Calculated properties

With r²SCAN+rVV10, we obtain for Rb3Ag2PuCl9 (space group C2/m) an electron effective mass of 4.60 electron masses. With r²SCAN+U, we obtain for MnAsO4 (space group Pnma) an electron effective mass of 1.60 electron masses. With r²SCAN, we obtain for CuLi$_{2}$NaS$_{2}$ (space group Ibam) an electron effective mass of 0.46 electron masses. With r²SCAN, we obtain for Ga$_{3}$Na$_{3}$GeO$_{8}$ (space group R-3m) an electron effective mass of 0.35 electron masses. With r²SCAN, we obtain for Ag2ScInS4 (space group I-4) an electron effective mass of 0.42 electron masses. Calculations on Au$_{5}$BiS$_{4}$ (space group P-1) with r²SCAN yield an electron effective mass of 0.35 electron masses. With r²SCAN+rVV10, we obtain for SbHCl$_{6}$ (space group P-1) an electron effective mass of 3.90 electron masses. Calculations on Gd$_{2}$O$_{2}$BrCl (space group P4mm) with r²SCAN+rVV10 yield an electron effective mass of 3.30 electron masses.